Computed values

Q: What does a mean-field microkinetic model on RPBE//rev-vdW-DF2 (worse than guessing on published processes) give for thermal ALD of Ni on Ni(111) from NiCl2, then CH3CH2I, then H2 (doses: 10 Pa for 2 s then 100 Pa for 10 s then 100 Pa for 10 s, with 5 s purges) (remark: this model missed its lab check; growth may be false or begin too cold, as the functionals may put it too far downhill; self-limited growth)?
A: The net Ni gain per ALD cycle at a substrate temperature of 100 °C is 0.69 atoms/nm², the net Ni gain per ALD cycle at a substrate temperature of 200 °C is 1.6 atoms/nm², the net Ni gain per ALD cycle at a substrate temperature of 300 °C is 2.4 atoms/nm² and the net Ni gain per ALD cycle at a substrate temperature of 400 °C is 1.4 atoms/nm².